Simulation summary

Crystal  Symmetry  Case  Theory  Remark  W-C bond length (most elongated bond of this type) under a tensile strain of 12.5% [angstrom]  W-C bond length (most elongated bond of this type) under a tensile strain of 15% [angstrom]  W-C bond length (most elongated bond of this type) under a tensile strain of 17.5% [angstrom]  W-C bond length (most elongated bond of this type) under a tensile strain of 20% [angstrom]  W-C bond length (most elongated bond of this type) under a tensile strain of 22.5% [angstrom]  W-C bond length (most elongated bond of this type) under a tensile strain of 25% [angstrom]
tungsten carbide (WC)  P-6m2  structure type WC, [0001] tensile test with a constant 2 GPa equal triaxial tensile prestress, otherwise relaxed, stress and strain zeroed after prestressing  DFT (r2SCAN)  past the first instability in r2SCAN  2.300  2.321  2.343  2.365  2.386  2.407